[HSE06@PBE] ZnMgO2 in No. 156, nitrogen-for-oxygen substitution (next to 3 Mg and 1 Zn), site fraction 1/18 (remark: doubtful): calculated largest spacing between adjacent energy levels near the Fermi level = 1.607 eV; vs experiment: Mg0.5Zn0.5O (alloy): band gap = 4.5 eV (film, metastable solid solution)